DFT results

formula, symmetry, case, functional, remark, result
SnSb2O4, R-3m, under an applied pressure of 1 GPa, PBE+D3(BJ), -, calculated energy band gap 0.0 eV
zinc-blende TaC, -, -, AM05, -, calculated energy band gap 0.0 eV
InAl3P2As2, Pmm2, -1.6% uniaxial strain along [100], GLLB-SC, -, electron band mass 0.32 m₀
AlGa2PAs2, P3m1, +1% biaxial strain parallel to (0001), r²SCAN+D3(BJ)-ATM, -, "minimum optical phonon frequency ω_min at the Γ point (imaginary modes negative) 64.25 1/cm; relative permittivity εr (electronic contribution, averaged over directions) 9.754"
ordered Hf0.5Zr0.5O2, Pc, +1% axial strain in the [010] direction, HSE06@PBE, -, calculated energy band gap 5.9 eV
ScBAlN3, P3m1, -, DFT (LDA), doubtful: the gap is so narrow that the bands may be inverted, electron band mass 0.40 m₀
Mo2W2SeTe7, P3m1, -2% biaxial strain parallel to (0001), rev-vdW-DF2, -, strain perpendicular to the (0001) plane 1.013 %
stannite-type HgCu2SiTe4, -, -, DFT-r2SCAN, -, minimum optical phonon frequency ω_min at the Γ point (imaginary modes negative) 36.31 1/cm